Calculated properties

| Crystal | Space group | Method | Result |
|---|---|---|---|
| trigonal GdKO8Se2 | P-3m1, #164 | r2SCAN+SOC | orbital magnetic moment of gadolinium with spins along c 0.016 Bohr magnetons; orbital magnetic moment of gadolinium with spins along the a axis 0.016 Bohr magnetons |
| Sc3Fe7Al2 | R-3m | r2SCAN+SOC | orbital magnetic moment of aluminum with spins along the a axis -0.003 Bohr magnetons |
| orthorhombic Pd4TaV | Pmmm, #47 | r2SCAN+SOC | orbital magnetic moment of vanadium with spins along the a axis 0.031 Bohr magnetons; μ_orb of V (spins ∥ b) -0.003 Bohr magnetons |
| Y2CoGa | P4/mmm | r2SCAN+SOC | orbital magnetic moment of yttrium with spins along c -0.005 Bohr magnetons; orbital magnetic moment of yttrium with spins along the a axis -0.005 Bohr magnetons |
| tetragonal CFe2GaRu | P4/mmm, #123 | r2SCAN+SOC | orbital magnetic moment of iron with spins along c 0.050 Bohr magnetons; orbital magnetic moment of iron with spins along [110] 0.054 Bohr magnetons |
| tetragonal Fe6IrNi | P4/mmm, #123 | r2SCAN+SOC | orbital magnetic moment of iridium with spins along c 0.101 Bohr magnetons; orbital magnetic moment of iridium with spins along the a axis 0.088 Bohr magnetons |
| Y2FeNi3Ge4 | P-4m2 | r2SCAN+SOC | orbital magnetic moment of iron with spins along c 0.051 Bohr magnetons; orbital magnetic moment of iron with spins along the a axis 0.079 Bohr magnetons |
| SrFe(AsO4)2 | C2/m | r2SCAN+SOC | orbital moment per Fe atom for M ∥ [−0.11 0.08 1] 0.004 Bohr magnetons; orbital moment per Fe atom for M ∥ [−0.01 1 −0.05] 0.003 Bohr magnetons |
| cubic GeMn3 | Pm-3n, #223 | r2SCAN+SOC | orbital magnetic moment of manganese with spins along [111] 0.011 Bohr magnetons; orbital magnetic moment of manganese with spins along [2 −1 −1] 0.009 Bohr magnetons |
| rhombohedral Ni3Pd3Pt | R-3, #148 | r2SCAN+SOC | orbital magnetic moment of palladium with spins along c 0.020 Bohr magnetons; orbital magnetic moment of palladium with spins along the a axis 0.023 Bohr magnetons |
| rhombohedral Co2CuHf4Ir | R-3m, #166 | r2SCAN+SOC | orbital magnetic moment of iridium with spins along c 0.033 Bohr magnetons; orbital magnetic moment of iridium with spins along the a axis 0.032 Bohr magnetons |
| tetragonal FeGe4Zn | I4/mcm, #140 | r2SCAN+SOC | orbital magnetic moment of iron with spins along c 0.034 Bohr magnetons; orbital magnetic moment of iron with spins along the a axis 0.035 Bohr magnetons |
| tetragonal Ir2MnMo | P4/mmm, #123 | r2SCAN+SOC | orbital magnetic moment of molybdenum with spins along c 0.026 Bohr magnetons; orbital magnetic moment of manganese with spins along c 0.044 Bohr magnetons; orbital magnetic moment of iridium with spins along c 0.041 Bohr magnetons; orbital magnetic moment of molybdenum with spins along [110] 0.013 Bohr magnetons; orbital magnetic moment of iridium with spins along [110] 0.052 Bohr magnetons |
| monoclinic FeGaLa | C2/m, #12 | r2SCAN+SOC | orbital moment per La atom for M ∥ [−0.14 0 1] -0.015 Bohr magnetons; orbital moment per Fe atom for M ∥ [−0.14 0 1] 0.054 Bohr magnetons; orbital moment per Ga atom for M ∥ [−0.14 0 1] -0.004 Bohr magnetons; μ_orb of La (spins ∥ b) -0.015 Bohr magnetons; μ_orb of Fe (spins ∥ b) 0.042 Bohr magnetons; μ_orb of Ga (spins ∥ b) -0.001 Bohr magnetons |
| tetragonal MnPd9Y2 | P4/mmm, #123 | r2SCAN+SOC | orbital magnetic moment of yttrium with spins along c 0.002 Bohr magnetons; orbital magnetic moment of manganese with spins along c 0.014 Bohr magnetons; orbital magnetic moment of yttrium with spins along [110] 0.002 Bohr magnetons; orbital magnetic moment of manganese with spins along [110] 0.013 Bohr magnetons |
| monoclinic CoNi4Ru | C2/m, #12 | r2SCAN+SOC | orbital moment per Ru atom for M ∥ [0.22 0 1] 0.036 Bohr magnetons; μ_orb of Ru (spins ∥ b) 0.050 Bohr magnetons |